Compound; Space group; Case; Theory; Remark; Surface energy [J/m2]
AgCl6Cs2Ir (110) surface; Fm-3m; 14.2 Å film; optB88-vdW; doubtful: it includes the strain energy of another functional's geometry; 0.42
lithium borocarbide (11-20) surface; P63/mmc; 5.5 Å film; PBEsol; -; 2.92
CuPt (110) surface; Pmc21; 4.5 Å film; MEAM (force field); -; 1.43
MoN3Ta2 (10-10) surface; P-62m; 13.4 Å film; PET-OMAD-S (machine-learned potential); -; 3.24
CuInLa (10-10) surface; P-62m; 19.3 Å film; r²SCAN; -; 1.13
Al5CoNi2Ru2 (110) surface; P4mm; 8.3 Å film; r²SCAN; -; 2.14
AsGaNa (001) surface; C2/m; 21.3 Å film; r²SCAN; -; 0.25
BaCaZn; I4mm; (110) surface, 13.6 Å film; PET-OMAD-S (machine-learned potential); -; 0.36
HfN2Zr (010) surface; C2/m; 7.9 Å film; SevenNet-0 (machine-learned potential); -; 2.04
Ru4Ni; Immm; (110) surface, 8.6 Å film; LDA; doubtful: it includes the strain energy of another functional's geometry; 2.89
SrCd2Ge2; I4/mmm; (100) surface, 4.5 Å film; PBEsol; -; 0.75
Mo3Ta2 (110) surface; P4/mmm; 9.0 Å film; EAM (force field); -; 2.15
Hg3MgTe5Zn (11-20) surface; R3m; 9.1 Å film; HSE06; -; 0.17
AgAl6NiPt2 (11-20) surface; P3m1; 8.4 Å film; r²SCAN; -; 1.44
perovskite GaLuO3 (001) surface; -; 10.3 Å film; HSE12s+SOC; doubtful: it includes the strain energy of another functional's geometry; 1.61
FeRh2Al3; P4/mmm; (101) surface, 8.3 Å film; r²SCAN; doubtful: it includes the strain energy of another functional's geometry; 2.52